DFT results

When LiTaO₂ [P6₃/mmc] (at 300 kelvin) is calculated with r2SCAN, the median speed (heat carriers along the best direction) is 3.0 km/s and the median lifetime (heat carriers along the best direction) is 11 ps.
We ran r2SCAN+U on MgMn₃O₇ [R3̄] (at 600 kelvin) and found that its median speed (heat carriers along the best direction) is 4.0 km/s and its median lifetime (heat carriers along the best direction) is 10 ps.
When Ba3In2P4 [Pnnm] (at 300 K) is calculated with r2SCAN+rVV10, the median speed (heat carriers along the best direction) is 1.6 km/s and the median lifetime (heat carriers along the best direction) is 18 ps.
When CsYZnSe₃ [Cmcm] (at 300 kelvin) is calculated with r2SCAN+rVV10, the median speed (heat carriers along the worst direction) is 1.1 km/s and the median lifetime (heat carriers along the worst direction) is 14 ps.